According to r2SCAN meta-GGA, triclinic Ag2Cu(NO3)4 (P-1) has a calculated band gap of 1.31 eV. According to r2SCAN with HSE06 band edges, Zn vacancy in Zn2Si2SbAs3 (C2) has a transition level above valence band (0/-1) of 0.08 eV, a transition level below conduction band (0/-1) of 1.30 eV, a transition level above valence band (-1/-2) of 0.38 eV and a transition level below conduction band (-1/-2) of 1.00 eV. At the HSE06 hybrid DFT level, a random solid solution of Cu0.75Ag2.25AsS4 (Pmn21) shows a calculated band gap of 1.34 eV. According to r2SCAN meta-GGA, the tetragonal CuGaAl4Se8 (103) surface (P-42m) (top layer a half layer of CuGa, then 2 Se) has an outer atoms move out from slab middle (Cu) of -0.99 Å and an outer atoms move out from slab middle (Ga) of -0.16 Å. According to r2SCAN meta-GGA, the hexagonal InZr4N3 (10-10) surface (P63/mmc) (top layer In (out of InZr2N2), then 2 Zr (out of Zr4N2), 2 N (out of InZr2N2), InZr2 (out of InZr2N2), Zr2N2 (out of Zr4N2), Zr2N2 (out of InZr2N2) and InZr2N2) has a tensile surface stress averaged over directions of 3.5 N/m. According to r2SCAN+rVV10, the (311) surface of Sr8N4S (F-43m) (ending in half a plane of Sr over Sr and Sr) has a work function of 2.20 eV. According to r2SCAN meta-GGA, the orthorhombic CeZn3 (001) surface (Pnma) (top layer Ce, then Zn) has a work function of 2.91 eV. At the r2SCAN meta-GGA level, the hexagonal FeMoN2 (10-10) surface (P63/mmc) (top layer N, then FeMo) shows a moment within spheres of topmost atoms (Fe) of 3.25 μB. At the r2SCAN meta-GGA level, the hexagonal calcium hydroxide chloride (11-20) surface (P63mc) (top layer CaOHCl, then CaOHCl, from the bulk band edges) shows an electron affinity of 0.76 eV. According to HSE06 hybrid DFT, a N dopant on an O site (N_O) in monoclinic Sr2Ge3O8 (C2/m) (4i site at (0.09, 0, 0.4)) has a transition level above valence band (+1/0) of 0.73 eV, a transition level below conduction band (+1/0) of 3.93 eV, a transition level above valence band (0/-1) of 1.96 eV and a transition level below conduction band (0/-1) of 2.70 eV. According to HSE06 hybrid DFT, an Al dopant on a Ga site next to an Al dopant on a Ga site (Al_Ga–Al_Ga) in wurtzite gallium mononitride (P63mc) has a binding energy (positive if they attract) (Al_Ga(0) + Al_Ga(0) → Al_Ga–Al_Ga(0)) of -0.01 eV. At the r2SCAN+rVV10 with HSE06 band edges level, a N dopant on an O site (N_O) in rhombohedral dilead trioxide (R-3) (remark: further charges may be stable) shows a transition level above valence band (+2/+1) of 0.62 eV, a transition level below conduction band (+2/+1) of 1.65 eV, a transition level above valence band (+1/0) of 0.75 eV, a transition level below conduction band (+1/0) of 1.53 eV, a transition level above valence band (0/-1) of 0.91 eV and a transition level below conduction band (0/-1) of 1.37 eV. According to r2SCAN+rVV10, orthorhombic Nd2Te5 (Cmcm) has a nearest neighbours (Te–Te) of 3.12 Å and a nearest neighbours (Nd–Te) of 3.24 Å. According to r2SCAN meta-GGA, the tetragonal LaYMn4Ge4 (100) surface (P4/mmm) (top layer LaMn2Ge2, then YMn2Ge2) has a work function of 3.81 eV. At the HSE06 hybrid DFT level, a S vacancy next to a Nb dopant on a Mo site (V_S–Nb_Mo) in 2H-moly disulfide shows a binding energy (positive if they attract) (Nb_Mo(-1) + v_S(0) + h⁺ → Nb_Mo–v_S(0)) of 0.10 eV, a binding energy (positive if they attract) (Nb_Mo(-1) + v_S(0) → Nb_Mo–v_S(-1)) of 0.08 eV and a binding energy (positive if they attract) (Nb_Mo(-1) + v_S(-1) → Nb_Mo–v_S(-2)) of -0.46 eV. At the r2SCAN+rVV10 with HSE06 band edges level, a N dopant on a Se site (N_Se) in monoclinic RbBSe3 (P21/c) (4e (0.04, 0.69, 0.86)) shows a transition level above valence band (0/-1) of 0.82 eV and a transition level below conduction band (0/-1) of 1.68 eV. According to r2SCAN meta-GGA, a hole trapped by its own lattice distortion in cubic CaSnF6 (Fm-3m) has a trapping energy of 1.73 eV, a level above valence band of 4.13 eV, a distortion energy of 2.40 eV and a hopping barrier of 0.46 eV. At the r2SCAN+rVV10 with HSE06 band edges level, interstitial H in K3AlAs2 (P-1) (remark: further charges may be stable) shows a transition level above valence band (+1/-1) of 0.39 eV and a transition level below conduction band (+1/-1) of 0.77 eV. According to r2SCAN with HSE06 band edges, N on Si's site in SiB3 (Imma) (site 8i at 0.23 0.25 0.56) (remark: further charges may be stable) has a unpaired electrons (charge 0) of 1 and a unpaired electrons (charge -1) of 0.00. According to r2SCAN+rVV10, monoclinic LiYBr4 (P2/m) has a layer electron affinity of 3.88 eV, a layer thickness between outermost nuclei of 3.23 Å, a layer spacing in the crystal of 6.28 Å and a shortest contact between layers of 3.92 Å. At the r2SCAN meta-GGA level, the tetragonal Ni8Ge (100) surface (I4/mmm) (top layer 3 Ni, then 3 Ni) shows a work function of 4.40 eV. At the HSE06 hybrid DFT level, a Be dopant on a B site next to a Be dopant on a B site (Be_B–Be_B) in h-boron nitride (P63/mmc) shows a binding energy (positive if they attract) (Fermi level at the valence band's top) of 0.63 eV, a binding energy (positive if they attract) (Fermi level at mid-gap) of -1.21 eV, a binding energy (positive if they attract) (Fermi level at the conduction band's bottom) of -1.21 eV and a binding energy (positive if they attract) (between neutral defects) of 0.61 eV. At the r2SCAN with HSE06 band edges level, a P dopant on a S site (P_S) in rhombohedral RbPt2S3 (R-3m) shows a zero phonon line (hole capture at charge -1) of 1.32 eV, a relaxation energy (hole capture at charge -1) of 0.35 eV, a mean phonon energy (hole capture at charge -1) of 31 meV, a lower bound on the Huang Rhys factor (hole capture at charge -1) of 11.6, a classical barrier to nonradiative capture (hole capture at charge -1) of 0.66 eV and an emission peak if radiative (hole capture at charge -1) of 0.97 eV. According to r2SCAN+rVV10, the monoclinic SnS2O6F2 (010) surface (P21/c) (top layer 2 O, then S, OF and OF) has a calculated gap at face of 4.04 eV.